DFT results

We ran PBEsol on BaIn3LaZn [P3m1] and found that its isotropic aggregate VS is 2.051 km/s and its θD^el is 220.4 K.